LuGe2 (space group Cmcm); DFT (r2SCAN); product of resistivity and electron mean free path along the least favourable axis 23.6 ×10⁻¹⁶ Ω m²
hexagonal Zr5Sb3P (space group P63/mcm, No. 193); DFT (r2SCAN) (remark: metallic, and in good metals electrons carry most of the heat); ratio of bulk to shear moduli (K/G) 1.97; longitudinal wave velocity 5.15 km/s; transverse sound velocity 2.83 km/s; vm 3.16 km/s; Debye temperature 341 K; minimal lattice thermal conductivity (k_min) 0.79 W m⁻¹ K⁻¹
tetragonal Sc2AlSnC (space group P4/mmm, No. 123); DFT (r2SCAN); unscreened free-carrier plasma energy ħω_p 4.21 eV; unscreened plasma energy (minimum over polarisation directions) 4.12 eV; ħω of the lowest plasmon 16.21 eV; solar absorptance αs (opaque) 49 %; luminous transmittance T_lum for a 10 nm thin film 25 %; hyperbolic window width 0.00 eV
Na2CrPuSe4 (space group P2/m); DFT (r2SCAN); total magnetic moment per atom 1.0 μB/atom
C15H8ClN2O3Re (space group C2/m); r2SCAN+rVV10; magnitude of e²qQ/h at the Re site 515 MHz; maximum rhenium nuclear quadrupole resonance (NQR) frequency 154 MHz; Vzz at the Cl nucleus 13.2 ×10²¹ V/m²; asymmetry parameter of the electric field gradient at Cl 0.07; magnitude of e²qQ/h at the Cl site 26.1 MHz; maximum chlorine nuclear quadrupole resonance (NQR) frequency 13.0 MHz
triclinic KHg (space group P-1, No. 2); DFT (r2SCAN); product of resistivity and electron mean free path along the least favourable axis 62.9 ×10⁻¹⁶ Ω m²
orthorhombic iridium monosilicide; DFT (r2SCAN); ratio of bulk to shear moduli (K/G) 2.39; longitudinal wave velocity 5.23 km/s; transverse sound velocity 2.71 km/s; vm 3.03 km/s; Debye temperature 374 K; minimal lattice thermal conductivity (k_min) 1.0 W m⁻¹ K⁻¹
Ba2GaRuO6 (space group Fm-3m); DFT (r2SCAN); total magnetic moment per atom 0.0 μB/atom